Simulation summary

Crystal & Symmetry & Theory & Result \\
\hline
AgPtAsO6 & P-31c & DFT-r2SCAN & ⟨q_Bader⟩(Ag) 1.20 e; ⟨q_Bader⟩(Pt) 1.80 e; ⟨q_Bader⟩(As) 2.80 e; ⟨q_Bader⟩(O) -0.97 e \\
La2NiGe3 (lanthanum nickel germanide) & Fmmm, No. 69 & DFT-r2SCAN & ⟨q_Bader⟩(La) 1.51 e; ⟨q_Bader⟩(Ni) -0.59 e; ⟨q_Bader⟩(Ge) -0.81 e \\
Cu-Pd-Ga compound Cu2PdGa & P4/mmm, No. 123 & DFT-r2SCAN & ⟨q_Bader⟩(Cu) 0.05 e; ⟨q_Bader⟩(Pd) -0.54 e; ⟨q_Bader⟩(Ga) 0.45 e \\
LaRhAs (lanthanum rhodium arsenide) & P63/mmc, No. 194 & DFT-r2SCAN & ⟨q_Bader⟩(La) 1.61 e; ⟨q_Bader⟩(Rh) -0.78 e; ⟨q_Bader⟩(As) -0.83 e \\
C8H10N14O4 & P-1, No. 2 & r²SCAN+rVV10 & ⟨q_Bader⟩(C) 0.89 e; ⟨q_Bader⟩(H) 0.37 e; ⟨q_Bader⟩(O) -0.49 e; ⟨q_Bader⟩(N) -0.63 e \\
Pb8Y6OF32 & R-3 & DFT-r2SCAN & ⟨q_Bader⟩(Pb) 1.61 e; ⟨q_Bader⟩(Y) 2.41 e; ⟨q_Bader⟩(O) -1.25 e; ⟨q_Bader⟩(F) -0.81 e \\
Mg3MnSe4 (magnesium manganese selenide) & Pmn21, No. 31 & r²SCAN+rVV10 & ⟨q_Bader⟩(Mg) 1.65 e; ⟨q_Bader⟩(Mn) 1.15 e; ⟨q_Bader⟩(Se) -1.53 e \\
Ti2NiGe2 (titanium nickel germanide) & C2/m, No. 12 & DFT-r2SCAN & ⟨q_Bader⟩(Ti) 1.34 e; ⟨q_Bader⟩(Ni) -0.75 e; ⟨q_Bader⟩(Ge) -0.96 e \\
tetratitanium heptaoxide & P1, No. 1 & r²SCAN+U & ⟨q_Bader⟩(Ti) 2.23 e; ⟨q_Bader⟩(O) -1.28 e \\
Y2Ni4GeP3 & P4mm, No. 99 & DFT-r2SCAN & ⟨q_Bader⟩(Y) 1.73 e; ⟨q_Bader⟩(Ni) -0.12 e; ⟨q_Bader⟩(Ge) -0.40 e; ⟨q_Bader⟩(P) -0.85 e \\
GdV2O4 & C2 & r²SCAN+U & ⟨q_Bader⟩(Gd) 2.13 e; ⟨q_Bader⟩(V) 1.70 e; ⟨q_Bader⟩(O) -1.38 e \\
calcium nitride fluoride & Fd-3m, No. 227 & DFT-r2SCAN & ⟨q_Bader⟩(Ca) 1.45 e; ⟨q_Bader⟩(N) -2.00 e; ⟨q_Bader⟩(F) -0.90 e \\